First-principles data

Calculations on Ti2Si3C5 (P3m1) (+0.8% uniaxial strain along [1-100]) with PBEsol yield an electron effective mass of 0.80 m_e.